First-principles data

* amorphous InGaZnO4 quenched at 3 K/ps, O atom (bonded to 2 In and 1 Zn; to 2 In and 2 Zn without the defect; 3.19 Å from the defect) at an O vacancy (charge +2; the missing O was bonded to 1 In, 1 Ga and 1 Zn; nearest metals Ga at 2.2 Å, In at 2.3 Å, Zn at 2.3 Å, Zn at 2.7 Å and Zn at 3.2 Å): LAK on r²SCAN geometries (remark: such values missed their lab check; a learned potential made the glass) ¹⁷O quadrupolar coupling constant C_Q 3.98 MHz